DFT results

cubic BAs in F-43m, O on As's site, charge +1, O relaxed off the site by hybrid DFT (HSE06) (remark: from a small supercell, whose images affect the defect strongly) -> distance from O to B (the 2 nearest B among the neighbors of O and of its starting site) 1.48 Å, stretching force constant between O and B (the 2 nearest B among the neighbors of O and of its starting site) 11.5 eV/Å², distance from O to B (the 3rd to 4th nearest B among the neighbors of O and of its starting site) 2.77 Å, stretching force constant between O and B (the 3rd to 4th nearest B among the neighbors of O and of its starting site) -1.4 eV/Å²